Computed values

According to r²SCAN, Dy3Rh2Ga9 [Immm] (remark: 4f moments left out) has a net magnetization of 0.00 μB/atom.
At the r²SCAN+U+rVV10 level, Ba15SrMn8I48 [P1] (remark: the magnetic order is undecided) shows a net magnetization of 0.14 μB/atom.